First-principles data

TiGaGe (space group Cmcm, No. 63) by DFT-r2SCAN → average interband contribution to Im(ε) in the 800–2500 nm range 23
Zr3Rh5 (space group Cmmm, No. 65) by DFT-r2SCAN → average interband contribution to Im(ε) in the 800–2500 nm range 41
V4WMn5 (space group P4/mmm, No. 123) by DFT-r2SCAN → average interband contribution to Im(ε) in the 800–2500 nm range 32
BaPtSn2Si (space group I4mm, No. 107) by DFT-r2SCAN → average interband contribution to Im(ε) in the 800–2500 nm range 30
Rh2Au2Zn3 (space group R-3m) by DFT-r2SCAN → average interband contribution to Im(ε) in the 800–2500 nm range 28
La2YRhAl3Si2 (space group Amm2, No. 38) by DFT-r2SCAN → average interband contribution to Im(ε) in the 800–2500 nm range 19
Pd15PtZn4 (space group P4/mmm, No. 123) by DFT-r2SCAN → average interband contribution to Im(ε) in the 800–2500 nm range 47
BaRu4Si4 (space group P4_2/n, No. 86) by DFT-r2SCAN → average interband contribution to Im(ε) in the 800–2500 nm range 15
Ta5Ni4As4 (space group I4/m, No. 87) by DFT-r2SCAN → average interband contribution to Im(ε) in the 800–2500 nm range 40
La4CTe2S (space group P2/m, No. 10) by r2SCAN+rVV10 → average interband contribution to Im(ε) in the 800–2500 nm range 11
Ca2IrIn3 (space group P63/mmc) by DFT-r2SCAN → average interband contribution to Im(ε) in the 800–2500 nm range 23
FePd6Ga (space group P4/mmm, No. 123) by DFT-r2SCAN → average interband contribution to Im(ε) in the 800–2500 nm range 47